## Rh4AgLi (space group Pmmm), +3.6% shear strain between [010] and [001]
revTPSS results
density of electronic states g(E) within roughly 0.2 eV on either side of the Fermi level: 1.144 states/eV per atom

## InGa2AlO6 (space group P1)
r²SCAN results
mean atomic volume: 10.4 Å3/atom

## InLiRh₂ (space group Fm3̄m)
HISS results
lowest zone-centre optic mode frequency (negative when imaginary): 175.5 cm-1

## MgRu₂W (space group P4/mmm)
GGA-PBEsol results
mean atomic volume: 14.7 Å3/atom

## CoGe₄Pd (space group R3̄m), -1% (0001) biaxial strain
LDA results
theoretical bandgap: 0.00 eV

## Mo₂Ta (space group Cmcm)
AM05 results
remark: doubtful: it includes the strain energy of another functional's geometry
formation enthalpy: -0.11 eV/atom

## CsF₆KTi (space group P312)
PET-MAD-S 1.6 (machine-learned potential) results
formation enthalpy: -3.52 eV/atom

## Br₄CsH₂Rb (space group I422), lattice parameters set to CsRbH₂Cl₄ values
r²SCAN results
mean electronic dielectric constant ε_∞: 2.941
n_avg (long-wavelength limit, mean over directions): 1.715
refractive index difference n_e − n_o: -0.162